8-cation-layer brookite TiO2(100) slab in vacuum, bare slab, Miller indices for a 9.2 × 5.4 × 5.1 Å cell by one-shot HSE06 on r²SCAN+rVV10 orbitals and geometries (remark: not checked against measurements; these methods wrongly put other TiO2 phases below rutile) → energy difference ΔE relative to the bulk tetragonal rutile (P42/mnm) phase 169.2 meV per cation, total energy of the uncleaved crystal relative to that of bulk rutile (space group P42/mnm) -42.7 meV per cation